DFT results

Task: estimate the DD-RSH-CAM result for Ta on Be's site in wurtzite BeO (space group P63mc).
Answer: zero-phonon line energy E_ZPL for capture of an electron by the defect with charge +2 5.95 eV, reorganisation energy λ for electron capture by a centre of charge +2 1.26 eV, average phonon energy for electron capture in charge state +2 108 meV, lower limit on the Huang–Rhys factor for electron capture by a center of charge +2 11.6, classical nonradiative multiphonon (NMP) barrier for electron capture in charge state +2 4.38 eV and luminescence band maximum for radiative capture of an electron by the defect with charge +2 4.69 eV